{"formula": "wurtz-stannite Ag2CdSiS4", "xc": "r2SCAN meta-GGA", "m_e* (DOS) [m_e]": 0.22, "electron effective density of states (Nc) at room temperature [cm^-3]": 2.7e+18, "energy separation between the two lowest conduction bands [eV]": 1.09, "m_h [m_e]": 1.0, "density of states effective mass of holes [m_e]": 1.2, "effective density of states for holes at room temperature [cm^-3]": 3.3e+19}
{"formula": "Hf2FePtSb2", "sg": "I-42d, no. 122", "xc": "r2SCAN meta-GGA", "m_e* (DOS) [m_e]": 4.6, "electron effective density of states (Nc) at room temperature [cm^-3]": 2.5e+20, "energy separation between the two lowest conduction bands [eV]": 0.00, "m_h [m_e]": 1.7, "density of states effective mass of holes [m_e]": 4.6, "effective density of states for holes at room temperature [cm^-3]": 2.5e+20}
{"formula": "K2TcI2Br4", "sg": "C2/m, no. 12", "xc": "r²SCAN+rVV10", "m_e* (DOS) [m_e]": 3.7, "electron effective density of states (Nc) at room temperature [cm^-3]": 1.8e+20, "E(next same-spin CB) − E(lowest CB) [eV]": 0.00, "m_h [m_e]": 4.9, "density of states effective mass of holes [m_e]": 8.8, "effective density of states for holes at room temperature [cm^-3]": 6.5e+20}
{"formula": "BaCrSn2F8", "sg": "P-1", "xc": "r²SCAN+U+rVV10", "m_e* (DOS) [m_e]": 0.88, "electron effective density of states (Nc) at room temperature [cm^-3]": 2.1e+19, "E(next same-spin CB) − E(lowest CB) [eV]": 0.57, "m_h [m_e]": 7.6, "density of states effective mass of holes [m_e]": 9.5, "effective density of states for holes at room temperature [cm^-3]": 7.4e+20}
{"formula": "CuPS4", "sg": "C2/c, no. 15", "xc": "r²SCAN+rVV10", "m_e* (DOS) [m_e]": 4.1, "electron effective density of states (Nc) at room temperature [cm^-3]": 2.1e+20, "energy separation between the two lowest conduction bands [eV]": 0.00, "m_h [m_e]": 3.0, "density of states effective mass of holes [m_e]": 4.4, "effective density of states for holes at room temperature [cm^-3]": 2.3e+20}
{"formula": "Sr2ZnSbAs", "sg": "Cmc21", "xc": "r²SCAN+rVV10", "m_e* (DOS) [m_e]": 1.1, "electron effective density of states (Nc) at room temperature [cm^-3]": 3e+19, "energy separation between the two lowest conduction bands [eV]": 0.75, "m_h [m_e]": 0.24, "density of states effective mass of holes [m_e]": 0.32, "effective density of states for holes at room temperature [cm^-3]": 4.6e+18}
{"formula": "CdSiAsP", "sg": "Cc, no. 9", "xc": "r2SCAN meta-GGA", "m_e* (DOS) [m_e]": 0.39, "electron effective density of states (Nc) at room temperature [cm^-3]": 6e+18, "energy separation between the two lowest conduction bands [eV]": 0.27, "m_h [m_e]": 0.33, "density of states effective mass of holes [m_e]": 0.37, "effective density of states for holes at room temperature [cm^-3]": 5.7e+18}
{"formula": "CdClF", "sg": "R-3m, no. 166", "xc": "r²SCAN+rVV10", "m_e* (DOS) [m_e]": 0.40, "electron effective density of states (Nc) at room temperature [cm^-3]": 6.4e+18, "energy separation between the two lowest conduction bands [eV]": 2.13, "m_h [m_e]": 3.1, "density of states effective mass of holes [m_e]": 7.2, "effective density of states for holes at room temperature [cm^-3]": 4.8e+20}
{"formula": "Li2MgPt2O6", "sg": "C2/m, no. 12", "xc": "r2SCAN meta-GGA", "m_e* (DOS) [m_e]": 4.9, "electron effective density of states (Nc) at room temperature [cm^-3]": 2.7e+20, "energy separation between the two lowest conduction bands [eV]": 0.28, "m_h [m_e]": 2.1, "density of states effective mass of holes [m_e]": 2.5, "effective density of states for holes at room temperature [cm^-3]": 9.7e+19}
{"formula": "CaWON2", "sg": "P1", "xc": "r2SCAN meta-GGA", "m_e* (DOS) [m_e]": 1.2, "electron effective density of states (Nc) at room temperature [cm^-3]": 3.2e+19, "energy separation between the two lowest conduction bands [eV]": 0.57, "m_h [m_e]": 1.1, "density of states effective mass of holes [m_e]": 2.2, "effective density of states for holes at room temperature [cm^-3]": 8.4e+19}
{"formula": "TlCaF5", "sg": "C2/c, no. 15", "xc": "r2SCAN meta-GGA", "m_e* (DOS) [m_e]": 0.78, "electron effective density of states (Nc) at room temperature [cm^-3]": 1.7e+19, "energy separation between the two lowest conduction bands [eV]": 1.39, "m_h [m_e]": 3.4, "density of states effective mass of holes [m_e]": 5.3, "effective density of states for holes at room temperature [cm^-3]": 3.1e+20}
{"formula": "RbKNpO4", "sg": "I4mm", "xc": "r2SCAN meta-GGA", "m_e* (DOS) [m_e]": 7.8, "electron effective density of states (Nc) at room temperature [cm^-3]": 5.5e+20, "E(next same-spin CB) − E(lowest CB) [eV]": 0.00, "density of states effective mass of holes [m_e]": 42, "effective density of states for holes at room temperature [cm^-3]": 6.8e+21, "VB1–VB2 splitting in the spin channel of the VBM [eV]": 0.45}
{"formula": "Na2Mo2O5(SeO3)2", "sg": "C2/c, no. 15", "xc": "r2SCAN meta-GGA", "m_e* (DOS) [m_e]": 14, "electron effective density of states (Nc) at room temperature [cm^-3]": 1.3e+21, "energy separation between the two lowest conduction bands [eV]": 0.00, "m_h [m_e]": 3.1, "density of states effective mass of holes [m_e]": 5.0, "effective density of states for holes at room temperature [cm^-3]": 2.8e+20}
{"formula": "Pb2HgF6", "sg": "Immm, no. 71", "xc": "r2SCAN meta-GGA", "m_e* (DOS) [m_e]": 2.0, "electron effective density of states (Nc) at room temperature [cm^-3]": 7.1e+19, "energy separation between the two lowest conduction bands [eV]": 2.31, "m_h [m_e]": 5.9, "density of states effective mass of holes [m_e]": 13, "effective density of states for holes at room temperature [cm^-3]": 1.2e+21}
{"formula": "Ba2ZnTeS5", "sg": "Cmc2_1, no. 36", "xc": "r²SCAN+rVV10", "m_e* (DOS) [m_e]": 1.3, "electron effective density of states (Nc) at room temperature [cm^-3]": 3.6e+19, "energy separation between the two lowest conduction bands [eV]": 0.20, "m_h [m_e]": 0.95, "density of states effective mass of holes [m_e]": 1.8, "effective density of states for holes at room temperature [cm^-3]": 6.1e+19}
{"formula": "Ba5Y2Al2ZrO13", "sg": "P6_3/mmc, no. 194", "xc": "r2SCAN meta-GGA", "m_e* (DOS) [m_e]": 0.99, "electron effective density of states (Nc) at room temperature [cm^-3]": 2.5e+19, "energy separation between the two lowest conduction bands [eV]": 0.00, "m_h [m_e]": 3.1, "density of states effective mass of holes [m_e]": 3.5, "effective density of states for holes at room temperature [cm^-3]": 1.7e+20}